Simulation summary

crystal  space group  observed  functional  remark  computed energy gap [eV]
rhombohedral ZnGeTe<sub>2</sub>  R3m, No. 160  -  DFT-HSE06  -  0.79
CsCuPTeSe2  P21/c  -  DFT-HSE06  -  2.08
LaZnSbO  P4/nmm  -  DFT-HSE06  -  0.57
tetragonal Sc<sub>2</sub>CuSb  I4/mmm, No. 139  -  DFT-r2SCAN  -  0.00
orthorhombic Fe<sub>5</sub>B<sub>6</sub>  Cmmm, No. 65  -  DFT-r2SCAN  -  0.00
As2O2S  P1  -  DFT-HSE06  -  3.25
CsGaSb3As  Pnma  -  r2SCAN+rVV10  -  0.78
tetragonal Cs<sub>2</sub>SnBrCl<sub>5</sub>  I4mm, No. 107  -  G0W0 with spin-orbit coupling  -  4.97
Cs5AgSi3Te9  P213  -  DFT-HSE06  -  2.15
orthorhombic Cs<sub>2</sub>SnTe<sub>4</sub>  Pnma, No. 62  -  DD-RSH-CAM with spin-orbit coupling  -  1.33
orthorhombic Ca<sub>2</sub>PtSi  Cmcm, No. 63  -  DFT-HSE06  -  0.00
hexagonal (SF<sub>3</sub>)(BF<sub>4</sub>)  P6<sub>3</sub>mc, No. 186  -  HSE06+D3  -  7.92
beta-Si<sub>3</sub>N<sub>4</sub>  P6<sub>3</sub>/m, No. 176  Si3N4 (amorphous): band gap = 5.0 eV (approximate value)  DFT-HSE06  -  5.77
trigonal SrZrTeO<sub>6</sub>  P312, No. 149  -  DFT-HSE06  -  4.65
TlIn5P6  P31m  -  G0W0 with spin-orbit coupling  -  1.09
monoclinic Ag<sub>2</sub>In<sub>2</sub>SeS<sub>3</sub>  C2, No. 5  -  DD-RSH-CAM with spin-orbit coupling  -  1.76
triclinic TaNbO<sub>2</sub>I<sub>4</sub>  P1, No. 1  -  G0W0 with spin-orbit coupling  -  1.77
orthorhombic Cu<sub>3</sub>NiPd<sub>2</sub>O<sub>6</sub>  Pmna, No. 53  -  DFT-HSE06  -  2.99
triclinic PbC<sub>2</sub>NH<sub>8</sub>I<sub>2</sub>Br  P1, No. 1  -  DFT-HSE06  -  2.58
rhombohedral Li<sub>2</sub>Lu<sub>2</sub>CO<sub>2</sub>  R-3m, No. 166  -  DFT-r2SCAN  -  0.76
triclinic Cu<sub>4</sub>Mo<sub>5</sub>O<sub>17</sub>  P-1, No. 2  -  DFT-HSE06  -  1.67
monoclinic ordered Sn<sub>0.75</sub>Ge<sub>0.25</sub>  P2/c, No. 13  -  DFT-r2SCAN  without spin-orbit coupling  0.06
rhombohedral (NO)(PF<sub>6</sub>)  R3, No. 146  -  DFT-HSE06  -  4.28
GeMoN4  R3m  -  G0W0 with spin-orbit coupling  -  1.84
triclinic Li<sub>2</sub>W<sub>4</sub>O<sub>8</sub>I<sub>3</sub>Br<sub>7</sub>  P-1, No. 2  -  r2SCAN+rVV10  -  0.52
tetragonal Be<sub>2</sub>Si<sub>2</sub>C<sub>3</sub>  I-4m2, No. 119  -  DD-RSH-CAM  -  1.65
SrCaSn2O6  Pmc21  -  DFT-HSE06  -  3.87
AlSi2C4P  I-42m  -  DD-r2SCANH  -  2.56
triclinic CrSiS<sub>3</sub>  P-1, No. 2  -  DFT-HSE06  -  1.95
orthorhombic HfVP  Pnma, No. 62  -  DFT-r2SCAN  -  0.00
monoclinic LiIn<sub>3</sub>GaP<sub>3</sub>TeS  P2, No. 3  -  DFT-HSE06  -  1.77
HfGeO4  I41/amd  -  DFT-HSE06  -  6.19